(100) TaGaF6 surface (Fm-3m), top layer F, then GaTaF4, from the bulk band edges
functional: HSE06
VBM depth below vacuum: 8.21 eV

(110) SnMn2Sr2O8 surface (C2/m), top layer O, then O and Sr, from the bulk band edges
functional: r²SCAN+U
VBM depth below vacuum: 5.33 eV

(101) tetragonal diarsenic pentoxide surface, top layer As, then O and O, from the bulk band edges
functional: r2SCAN
VBM depth below vacuum: 8.45 eV

(130) CuYBaTe3 surface (Cmcm), top layer Cu, then Ba, from the bulk band edges
functional: HSE06
VBM depth below vacuum: 4.32 eV

Mg4W2O9 (C2/c), (100) surface, ending in Mg2O over 2 O and W2O2, from the bulk band edges
functional: r²SCAN+U
VBM depth below vacuum: 3.33 eV

(010) Ba3Nb2O18P4 surface (P-1), top layer a half-occupied layer of BaO2, then O, from the bulk band edges
functional: r2SCAN
VBM depth below vacuum: 6.62 eV

(01-11) Ca10P6O24Se surface (P-3), top layer a half-occupied layer of O, then a half-occupied layer of Ca, a half-occupied layer of O and O, from the bulk band edges
functional: r2SCAN
VBM depth below vacuum: 4.94 eV

HfTi3O8 (P-1), (01-1) surface, ending in TiO over half a plane of O and 2 O, from the bulk band edges
functional: r2SCAN
VBM depth below vacuum: 7.71 eV

(010) AgSbSO2F6 surface (P21/c), top layer O (out of SO), then F, O, S (out of SO), 2 F, Ag (out of AgSb), Sb (out of AgSb), 2 F, O (out of SO), F, F, F, O, S (out of SO) and 2 F, from the bulk band edges
functional: HSE06
VBM depth below vacuum: 9.52 eV

(101) C28H22CuN8O6 surface (P-1), top layer H (out of CuH6O2), then H (out of H2O), CH (out of C2H3), CN (out of C2N), N, C2H (out of C3H2), a half-occupied layer of C, CH, a half-occupied layer of C, N, CH (out of C3H2), C2N, C (out of C2N), CH2 (out of C2H3), C, CO, HO (out of H2O), CuH5O2 (out of CuH6O2) and H2O, from the bulk band edges
functional: HSE06
VBM depth below vacuum: 5.17 eV

MgNb2O6 (P42/mnm), (110) surface, ending in 2 O over O, from the bulk band edges
functional: r2SCAN
VBM depth below vacuum: 7.58 eV

(010) Ga2BaSiS6 surface (P1), top layer S, then Ba, from the bulk band edges
functional: r2SCAN
VBM depth below vacuum: 5.79 eV